WNb2TaC3 (R3m); DFT (r2SCAN); density of states within about 0.4 eV of the Fermi level: 0.405 states/eV per atom
NiIr2 (Immm), (110) surface, thickness t = 13.0 Å; HISS; density of states within about 0.2 eV of the Fermi level: 0.635 states/eV per atom
ZnHgBeS3 (Imm2), (100) surface, thickness t = 3.7 Å; PET-OMAD-S (machine-learned potential); surface energy: 0.33 J/m2
Nb2W2Mo3 (C2/m), (100) surface, 9.9 Å film; hybrid DFT (HSE06); density of states within about 0.2 eV of the Fermi level: 0.577 states/eV per atom
CrCuBaAs2 (I-4m2); hybrid DFT (HSE06); density of states within about 0.2 eV of the Fermi level: 0.283 states/eV per atom; spin polarisation near the Fermi level: 99.99 %; largest spin moment on one atom: 3.363 μB
Sc3SiSe (P21/m); DFT (PBEsol); formation energy: -1.01 eV/atom
Sn6CuAu3Ni2 (P-31m), (11-20) surface, thickness t = 7.2 Å; HSE12 (remark: doubtful: it includes the strain energy of another functional's geometry); surface energy: 0.92 J/m2
ordered Mg0.25Hg0.75Se (I-42m); DFT (PBEsol); calculated gap between filled and empty levels: 0.000 eV